Computed values

Q: What does r²SCAN give for Y2CuZn4Al3 (space group P-4m2)?
A: The states at the Fermi level is 0.32 per eV per atom.

Q: What does r²SCAN give for Y4AuTeS2 (space group P2/m)?
A: The elastic constant (C44) is 56.8 GPa, the elastic constant (C55) is 58.9 GPa, the elastic constant (C66) is 39.2 GPa, the elastic constant (C15) is -19.9 GPa, the elastic constant (C25) is 24.5 GPa and the elastic constant (C35) is -4.0 GPa.